Calculated properties

amorphous In-Ga-Zn oxide (In:Ga:Zn = 1:2:1), O atom (neighbours Ga at 1.84 Å (which has 4 O), Ga at 1.86 Å (4 O), Zn at 1.90 Å (4 O); 2.65 Å from the defect) at an O vacancy holding one H (charge +1; as H on metal; the missing O was bonded to 3 Ga; nearest metals Ga at 1.7 Å, Ga at 2.7 Å, Zn at 3.2 Å, Ga at 3.3 Å and Zn at 3.5 Å) / HSE06 on r²SCAN geometries (remark: such values missed their lab check; a learned potential made the glass) / C_Q(¹⁷O): 5.99 MHz / quadrupole asymmetry parameter η: 0.34
dimer-reconstructed Si(100)-(2×1) surface with each dimer atom capped by one F, etch step F2(g) → F (on a further Si and a further Si) + F (on a further Si), with the surface's Si-Si parted (the first reaction of F2 near the Si-Si back bond of (*Si)SiF3; once the site has reacted with 2 F2; Ge in place of one of the site's Si neighbours), simulation cell with a 1.18 nm² cross-section parallel to the surface / rev-vdW-DF2//r²SCAN+rVV10 (remark: r2SCAN+rVV10 missed its lab check on barriers; another bond may react more easily; the saddle may be that of another motion) / activation energy Ea, referenced to the adsorbed state: 0.06 eV / energy of the transition state relative to the isolated reactants: -0.04 eV / effective barrier, defined as the largest rise from any state to a later state: 0.06 eV